Computed values

Task: estimate the optB88-vdW//rev-vdW-DF2 result for the CH3C(O)CHCHC(CC)CC* + O* → CH2C(O)CHCHC(CC)CC* + OH* step on the (10-11) surface of Ru (remark: not checked against measurements).
Answer: reaction energy E_rxn, non-interacting separate adsorbates 0.09 eV

Task: estimate the optB88-vdW//rev-vdW-DF2 result for the CH2CH* + O* → C2H2* + OH* step on the (321) surface of Mo (remark: not checked against measurements).
Answer: reaction energy E_rxn, non-interacting separate adsorbates -0.19 eV